Calculations on half-Heusler ScNiSb with PET-OMat-S (machine-learned potential) yield an arithmetic mean of the Voigt and Reuss shear moduli of 68.29 GPa, a VRH-averaged elastic modulus E of 168.1 GPa, an elastic constant C<sub>11</sub> of 198.5 GPa, an elastic constant C<sub>12</sub> of 56.92 GPa, an elastic constant C<sub>44</sub> of 66.66 GPa and a Poisson's ratio (Voigt–Reuss–Hill average) of 0.231.
With PET-OMAD-S (machine-learned potential), we obtain for cobalt aluminide (CoAl) (P2<sub>1</sub>3, cubic) an arithmetic mean of the Voigt and Reuss shear moduli of 77.20 GPa, a VRH-averaged elastic modulus E of 201.6 GPa, an elastic constant C<sub>11</sub> of 294.5 GPa, an elastic constant C<sub>12</sub> of 111.7 GPa, an elastic constant C<sub>44</sub> of 68.95 GPa and a Poisson's ratio (Voigt–Reuss–Hill average) of 0.305. In experiments on CoAl (B2, Pm-3m), the Young's modulus is 294 GPa.
Calculations on Sc2GaAlO6 (P-6m2) with SevenNet-l3i5 (machine-learned potential) yield an arithmetic mean of the Voigt and Reuss shear moduli of 85.61 GPa, a VRH-averaged elastic modulus E of 222.7 GPa, an elastic constant C<sub>11</sub> of 287.5 GPa, an elastic constant C<sub>12</sub> of 143.6 GPa, an elastic constant C<sub>13</sub> of 136.8 GPa and an elastic constant C<sub>33</sub> of 267.2 GPa.
Calculations on TaSiC<sub>2</sub> (P6<sub>3</sub>mc, hexagonal) with MACE-MPA-0 (machine-learned potential) yield an arithmetic mean of the Voigt and Reuss shear moduli of 49.44 GPa, a VRH-averaged elastic modulus E of 134.9 GPa, an elastic constant C<sub>11</sub> of 244.8 GPa, an elastic constant C<sub>12</sub> of 108.2 GPa, an elastic constant C<sub>13</sub> of 139.3 GPa and an elastic constant C<sub>33</sub> of 225.3 GPa.